Simulation summary

PBEsol+DMFT predicts that MgTi2C (space group R-3m, No. 166) has a largest long-lived d-shell local moment in the paramagnetic state of 0.074 Bohr magnetons, a max. d-shell μ_inst of 1.588 Bohr magnetons and a quasiparticle mass enhancement of 1.105. r2SCAN+D4 predicts that a Sb_Te center (site 4 of 7) in Cd2Hg4ZnTe7 (space group Cm, No. 8) (substitution level 1/21) has an energy of substitution of 1.63 eV. DFT-r2SCAN gives a neutral V_Y center (site 1 of 3) in Y4S3O4 (space group Amm2, No. 38) (33-site supercell, all Δμ = 0 relative to the elemental phases) (remark: doubtful) an E_form of 12.65 eV. PBEsol+DMFT predicts that the (100) face of LaRhAsO (space group P4/nmm, No. 129) (film 6.1 angstroms in thickness) has a largest long-lived d-shell local moment in the paramagnetic state of 0.122 Bohr magnetons, a max. d-shell μ_inst of 1.221 Bohr magnetons and a quasiparticle mass enhancement of 1.108. DFT-r2SCAN gives a neutral V_N center in Cs2MgFeC6N6 (space group Fm-3m, No. 225) (32-atom host supercell) a M_tot per cell of 1.001 Bohr magnetons and a largest single-site spin moment (m_max) of 0.403 Bohr magnetons. HSE12 gives the (001) face of Sc3SiSe (space group P21/m, No. 11) (film 15.1 angstroms in thickness) a mean density of states in a window of roughly ±0.2 eV centred on E_F of 0.262 states/eV per atom. DFT-r2SCAN predicts that the (10-10) surface of K2HfH6 (space group P-62m) (21.7 Å film) has an ionisation energy of 4.06 eV. PET-OMat-S (machine-learned potential) predicts that HfZr2Zn3 (space group P4/mmm) has a wavenumber of the lowest-lying optical phonon at the Brillouin zone centre (negative if imaginary) of 82.74 cm-1. DFT-r2SCAN predicts that a neutral V_Mn center in Rb2NaMnH6 (space group P-3m1, No. 164) (60-atom host supercell) has a M_tot per cell of 13 Bohr magnetons. HSE06+D3(BJ) gives ZrSnS4 (space group C2/m, No. 12) (remark: doubtful: differences from other cells or methods may come from unequal k-meshes, smearings or other settings) a hole effective mass m_h* harmonically averaged over directions of 0.742 mₑ. DFT-r2SCAN gives a neutral V_Sc center in Sc6ZrS8 (space group Fm-3m, No. 225) (30-site supercell, all Δμ = 0 relative to the elemental phases) an E_form of 1.73 eV. AM05 gives a Cl_Se center (site 2 of 9) in a sheet of HfSn4SSe9 (substitution level 1/18) (remark: doubtful) a M_tot per cell of 0.011 Bohr magnetons and a largest single-site spin moment (m_max) of 0.001 Bohr magnetons.